{"compound": "homogeneous gas-phase protolytic reaction between RuO(OH)F3 and H2O producing RuO(OH)2F2 and HF", "method": "transition-state theory with Eckart tunneling on PBE0-D3(BJ)//ωB97X-D3(BJ)", "remark": "the same calculation in ωB97M-V missed its lab check on rates", "log10 k_HPL at 100 °C (k in cm³/molecule/s)": -15.8, "log10 k_HPL at 200 °C (k in cm³/molecule/s)": -15.5, "log10 k_HPL at 300 °C (k in cm³/molecule/s)": -15.2, "log10 k_HPL at 400 °C (k in cm³/molecule/s)": -15.0}
{"compound": "Ge DB (Si3≡Ge•) near the relaxed-Si0.75Ge0.25(001)/SiO2 interface", "system": "0.5 Å into the Si0.75Ge0.25 from interface 2, total charge 0, reaction: Ge• + HCl → Ge-Cl + H", "method": "r2SCAN", "remark": "one path at one site in one model; the released atom ends up bonded, not free; not checked against measurements", "forward energy barrier [eV]": 0.82, "reverse activation energy [eV]": 0.74, "ΔE = E_final − E_initial [eV]": 0.08}
{"compound": "Ir-Al compound IrAl", "space_group": "Pm-3m", "system": "(N_i–V_Al) defect complex", "method": "LAK + defect scattering theory", "remark": "not checked against measurements; only metastable, as the same atoms are lower as a pair", "specific residual resistivity (dilute limit) [μΩ cm per at.%]": 41.3}
{"compound": "the reaction AlI3* → AlI2* + I* on Al/Rh-terminated RhAl(110) precovered with 11.9 F per nm²", "system": "1.01 nm² cell", "method": "rev-vdW-DF2", "remark": "this method missed its lab check on clean surfaces' barriers; the surface itself rearranges; the layer rearranges into a lower form than its reference; an adsorbed state may be short-lived; it may split as it lands; the layer has a lower arrangement that the search missed; the saddle has no imaginary mode on a rigid slab; counts from the reactant's rearranged layer; may include a further rebuilding of the surface", "activation energy (E_a) relative to the adsorbed reactant state [eV]": 0.07}
{"compound": "H-terminated Si(100)-(2×1) (one H per dimer atom)", "system": "band of the C-C stretch of CH3 bonded to C (mixed with the C-C stretch of CH bonded to two C; the higher in wavenumber of 2 such; 2 modes per cell) at the reacting site after the step Si-H* + Ir(acac)3 → Si-Ir(acac)2* + Hacac, 1.2 nm² surface cell", "method": "PBEsol", "remark": "the product may have lower forms", "d_avg of the bonds involved in the stretching mode [angstrom]": 1.497}
{"compound": "clean Co(0001)", "system": "surface Co atom (bonded to 9 Co, and to W of the adsorbate; 0.2 Å below the adsorbate-free surface's top heavy atom) beside reacted WCl6 (split into Cl4W (on Co) and 2 × Cl (on Co)), coverage 1.19 × 10¹⁴ cm⁻²", "method": "r2SCAN on r2SCAN+rVV10 geometries", "remark": "other products may be lower", "Co Bader charge (ground state) [e]": -0.32, "Bader charge of Co with the core hole (hole charge included) [e]": -0.35, "Co local magnetic moment (spin part, ground state) [Bohr magnetons]": 1.22, "on-site spin magnetic moment μ_s of Co (XPS final state, with core hole) [Bohr magnetons]": 0.12}
{"compound": "Ni(acac)2 adsorbed on Ni/Si-terminated NiSi(111) precovered with 7.8 Ni per nm²", "system": "1.54 nm² cell, acac: acetylacetonate", "method": "rev-vdW-DF2", "remark": "this method missed its lab check on clean surfaces", "surface binding energy of the adsorbate, E_b (negative if bound) [eV]": -2.88, "weakening of adsorption relative to the clean surface (positive if weaker) [eV]": -0.42}
{"compound": "a-In–Ga–Zn–O with cation ratio In:Ga:Zn = 2:3:1", "system": "Ga atom (bonded to 4 O; to 5 O without the defect; 2.37 Å from the defect) at an O vacancy (charge +2; the missing O was bonded to 2 In and 2 Ga; nearest metals Ga at 2.1 Å, In at 2.3 Å, Ga at 2.4 Å, In at 2.7 Å and Ga at 3.3 Å)", "method": "LAK on r2SCAN geometries", "remark": "such values missed their lab check; a learned potential made the glass", "⁷¹Ga C_Q [MHz]": -20.2}
{"compound": "alpha-quartz SiO2", "space_group": "P3_221", "system": "(Ge_Si–Li_i) defect complex, q = 0, S = 1/2, approximately C1 symmetry", "method": "HSE06", "remark": "this charge is never the stable one", "total germanium spin population [electrons]": 0.47, "total lithium spin population [electrons]": 0.00, "total oxygen spin population [electrons]": 0.52, "total silicon spin population [electrons]": 0.01}
{"compound": "CHOH on F-precovered Mo(321) (10.8 F/nm²)", "system": "supercell area of 1.11 nm²", "method": "RPBE//rev-vdW-DF2", "remark": "the same calculation in rev-vdW-DF2 missed its lab check on clean surfaces", "formation energy taking CH4(g), H2O(g) and H2(g) as reference states [eV]": 2.88, "weakening of adsorption relative to the clean surface (positive if weaker) [eV]": 1.15}
{"compound": "one Zr atom on a free-standing octahedral (1T) PtSe2 monolayer missing one Se atom from the upper face and a nearest Se atom from the lower face", "method": "r2SCAN+rVV10", "remark": "this method missed its lab check; may not be converged", "energy of the transition state for crossing the sheet, with the free atom as zero [eV]": -6.88, "E_f of the penetration transition state (μ_Zr = bulk Zr) [eV]": -0.92, "energy at the top of the pass-through path measured from the adatom state on the pristine monolayer [eV]": -3.28}
{"compound": "β-Si3N4(0001) with 6.0 NH2 and 6.0 NH per nm²", "system": "C atom (in a molecule with no bond to the surface; bonded to 3 H and C; one of 4 alike) of intact adsorbed Hf(NEtMe)4, coverage 0.67 per nm²", "method": "r2SCAN ΔSCF on r2SCAN+rVV10 geometries", "remark": "not checked against measurements", "C 1s core-level shift vs. C bound to 3 H and another C in gas-phase TEMAH [eV]": -0.49, "initial-state C 1s core-level binding-energy shift (reference: C bonded to 3 H and C in gaseous Hf(NEtMe)4) [eV]": 0.07, "final-state effect on the carbon 1s binding-energy shift relative to carbon bonded to 3 H and C in gas-phase Hf(NEtMe)4 [eV]": -0.56}
{"compound": "SiH2Cl2* → SiHCl2* + H* step on Co/Si-terminated CoSi(100) carrying 2.6 preadsorbed acetylacetonate (acac) ligands per nm²", "system": "1.56 nm² cell, acac: acetylacetonate", "method": "rev-vdW-DF2", "remark": "not checked against measurements; it may split as it lands", "surface reaction energy ΔE, each adsorbate in its own cell [eV]": -0.68}
{"compound": "HfO2 (polar orthorhombic Pca2₁) doped with Gd on 12.5% of the cation sublattice and charge-balanced by vacancies on 3.12% of O sites", "system": "on a (111) polar-phase template at +2% epitaxial strain, in its own energetically favored orientation, one Hf28Gd4O62 quasirandom configuration", "method": "PBEsol", "remark": "not checked against measurements", "ΔE vs. polar Pca21 film [meV per formula unit]": 0.0}
{"compound": "[MgBr(H2O)5]⁺(aq) → [MgBr(H2O)4]⁺(aq) step (octahedral → TBP, both in the singlet state)", "system": "balanced with H2O(l)", "method": "PBE0-D3(BJ)/SMD//B3LYP-D4 with no outer waters", "remark": "not checked against measurements", "standard Gibbs energy difference (products − reactants) at 25 °C [kJ mol⁻¹]": 11.7}
{"compound": "amorphous La2Hf2O7", "system": "reaction La-O + NH3 → La-NH2 + H-O of one molecule with one La-O bond, at one 2.41 Å bond picked for a low transition state and for a low product, with the attacked La bonded to 6 O, and the leaving O to 1 Hf and 2 La at angles of 86° and 117° to the bond", "method": "rev-vdW-DF2 on r2SCAN+rVV10 geometries", "remark": "barely checked against measurements; a learned potential made the glass; other bonds change too; probably about 0.2 eV too low, to judge by coupled cluster on molecules; the search is unsure in glasses with a metal; the energy may include a settling of the glass", "relative TS energy ΔE_TS (w.r.t. the gas-phase reactant and guest-free glass) [eV]": 0.27}
{"compound": "B2H6 adsorbed on the hydroxylated (0001) surface of wurtzite ZnO with 5.6 bridging OH per nm²", "system": "molecularly adsorbed at 0.92 per nm²", "method": "rev-vdW-DF2//r2SCAN+rVV10", "remark": "not checked against measurements; the slab has an unscreened polarization field; at best metastable, as a reacted form is lower in r2SCAN+rVV10", "adsorption energy, negative when adsorption is favourable [eV]": -0.30}
{"compound": "2-atom Bi nucleus on an Ag(111) substrate", "system": "most stable structure located, not reacted with the substrate", "method": "r2SCAN+rVV10", "remark": "this method missed its lab check", "energy gain per atom on clustering of isolated adatoms (positive if clustering is favorable) [eV]": 0.22, "energy to remove one atom from the cluster as an isolated adatom [eV]": 0.44, "cohesive energy per atom of the adsorbed cluster, including its bonding to the surface, vs. free atoms (positive = bound) [eV]": 2.65}
{"compound": "polar orthorhombic (Pca21) ZrO2 with Si on 3.12% of the cation sites and Ti on 3.12% of the cation sites", "system": "stress-free, one quasi-random Zr30SiTiO64 cell, single domain, axis 1 the long one and 3 along the polarization as counted from fluorite", "method": "r2SCAN+rVV10", "remark": "the polar phase is strongly distorted", "clamped-ion elastic modulus C33 [GPa]": 453}
{"compound": "hexagonal La2O3", "system": "Bi_La, charge +1, spin 1/2, about C3v symmetry, nucleus: La with 7 O at 2.38 to 2.75 Å, 5.32 Å from the atom with the most spin, mean of 3 alike", "method": "r2SCAN on HSE06 geometries", "remark": "this charge is never the stable one", "spin density integrated over the atom's Voronoi cell [electrons]": 0.003}
{"compound": "indium gallium zinc oxide InGaZnO4", "space_group": "P2/m", "system": "(Al_Zn–O_i) defect complex, ordered cations, spin moment of 0 μB in the +1 charge state and 1 μB in the 0 charge state, with the +1 state in a metastable geometry", "method": "HISS", "remark": "a lower electronic state was found; one charge is never the lowest (negative U); such values missed their lab check", "Franck–Condon relaxation energy in charge state +1 after a vertical transition from charge state 0 [eV]": 3.19, "electron–phonon coupling strength (Huang–Rhys factor) in charge state +1, from the geometry of charge state 0": 54, "effective phonon frequency ħΩ for charge state +1 in the +1/0 configuration coordinate diagram [meV]": 58, "effective phonon frequency ħΩ for charge state 0 in the +1/0 configuration coordinate diagram [meV]": 38}
{"compound": "a-In–Ga–Zn–O with cation ratio In:Ga:Zn = 1:3:6", "system": "O atom (bonded to 3 Zn; 2.74 Å from the defect) at an O vacancy (charge 0; the missing O was bonded to 4 Zn; nearest metals Zn at 1.6 Å, Zn at 1.8 Å, Zn at 1.8 Å, Zn at 2.9 Å and Zn at 3.1 Å)", "method": "LAK on r2SCAN geometries", "remark": "such values missed their lab check; a learned potential made the glass", "¹⁷O NMR quadrupolar coupling parameter C_Q [MHz]": 2.72}
{"compound": "Ti-Al compound TiAl3", "space_group": "I4/mmm", "system": "Y_Al, most favorable crystallographically distinct site, rich conditions limited only by the pure elements or spontaneous vacancies, no other intermetallics or compounds included", "method": "r2SCAN", "remark": "not checked against measurements", "defect formation energy of dissolved Y, Ti-rich chemical potentials, bulk Y reference [eV]": 0.91, "defect formation energy of dissolved Y, Al-rich chemical potentials, bulk Y reference [eV]": 1.49}
{"compound": "4H-SiC", "system": "Rh_C, 4H, C(k) site, q = -1, off-center Rh, no phonon-carrier scattering, n_def = 1×10²⁰ cm⁻³", "method": "PBEsol (partly with r2SCAN force constants) + T-matrix and Boltzmann transport", "remark": "the same calculation in r2SCAN missed its lab check on dopants that give free carriers; the defect's scattering is probably a little low; from a small supercell, whose images affect the defect strongly", "κ_L (⊥ c, 300 K) [W m⁻¹ K⁻¹]": 137, "lattice thermal conductivity along the c axis at 300 K [W m⁻¹ K⁻¹]": 124}
{"compound": "amorphous In-Ga-Zn oxide (In:Ga:Zn = 1:4:1)", "system": "Ga atom (bonded to 5 O; 3.91 Å from the defect) at an O vacancy (charge 0; the missing O was bonded to 1 In and 3 Ga; nearest metals Ga at 1.5 Å, Ga at 2.0 Å, Ga at 2.4 Å, In at 2.5 Å and Ga at 3.2 Å)", "method": "r2SCAN", "remark": "not checked against measurements; a learned potential made the glass; with the core hole its sign may differ", "initial-state chemical shift of the Ga 1s binding energy from its mean in the defect-free film [eV]": -0.13, "change in the atom's initial-state Ga 1s binding energy on introducing the defect [eV]": -0.02}
{"compound": "the reaction Ir(MeCp)(cod)* → Ir(MeCp)* + cod* on Ir(211) precovered with 1.1 (MeCp) per nm²", "system": "1.82 nm² cell, cod: 1,5-cyclooctadiene", "method": "harmonic transition-state theory on r2SCAN+rVV10//rev-vdW-DF2", "remark": "the same calculation in rev-vdW-DF2 missed its lab check on clean surfaces' barriers; an adsorbate's ring lies on the surface, and has nearly left its metal; DFT didn't follow the whole path; may be too fast, as any rise to the separated fragments isn't counted", "log10(k_1/s⁻¹), forward step, T = 200 °C": 6.2, "log10(k_1/s⁻¹), forward step, T = 300 °C": 7.5, "log10(k_1/s⁻¹), forward step, T = 400 °C": 8.4}
{"compound": "C", "space_group": "Fd-3m", "system": "Na_C, spin state with total moment 1 μB for defect charge -2 and 0 μB for defect charge -3", "method": "DD-r2SCAN", "remark": "an unsure charge correction; other motions may carry the capture; such barriers missed their lab check, and real ones can be far lower", "Marcus electron-capture barrier, q = -2 [eV]": 0.36}
{"compound": "adsorbate-free RuO2(110)", "system": "ordered monolayer of the amine C8H19N (R-NH2 → RNH2*, R = octyl)", "method": "BEEF-vdW on rev-vdW-DF2 geometries", "remark": "not checked against measurements; r2SCAN+rVV10's magnetism here may be an artefact; a small difference, which magnifies errors; at one density or more, without spin, though the layer may be magnetic", "incremental reaction energy per added molecule (2.55 → 3.40 nm⁻², negative if exothermic) [eV]": -1.1, "incremental reaction energy per added molecule (3.40 → 5.10 nm⁻², negative if exothermic) [eV]": -0.3}
{"compound": "clean Cu(100)", "system": "ordered monolayer of the alcohol C4H10O (R-OH → RO* + ½ H2, R = butyl)", "method": "r2SCAN+rVV10 on rev-vdW-DF2 geometries", "remark": "not checked against measurements; a small difference, which magnifies errors", "incremental reaction energy per added molecule (3.94 → 4.51 nm⁻², negative if exothermic) [eV]": -1.0, "incremental reaction energy per added molecule (4.51 → 5.26 nm⁻², negative if exothermic) [eV]": -1.0}
{"compound": "amorphous-phase Nb2O5", "system": "one triplet O2 molecule, most stable location in one simulation box, center-to-nearest-atom distance in undisturbed glass: 2.83 Å, shortest contact: O···Nb 2.82 Å", "method": "r2SCAN on r2SCAN+rVV10 geometries", "remark": "not checked against measurements; a learned potential made the glass; the search can miss sites where the gas takes an electron or reacts", "incorporation energy relative to the isolated gas species (negative if bound) [eV]": -0.15}
{"compound": "Ru monomer at an A step (square microfacet) on Ru(0001), with Al at every third edge site", "method": "RPBE", "remark": "the same calculation in r2SCAN+rVV10 missed its lab check on barriers; the added element's arrangement is assumed", "Ehrlich-Schwoebel (ES) barrier, exchange mechanism, as descent saddle minus terrace saddle [eV]": -0.049}
{"compound": "rearranged form of amorphous HfO2 with F, then modified (added HF: 5.0 per nm²)", "system": "recoil ejection of H from the surface, PKA: H with 1 H–F bond to the surface, depth from topmost atom: 2.36 Å, direction: outward normal, cell: 1.19 nm², temperature: 0 K", "method": "r2SCAN", "remark": "not checked against measurements; a learned potential made the glass", "single-point removal energy of neutral H with no geometry optimization [eV]": 6.18}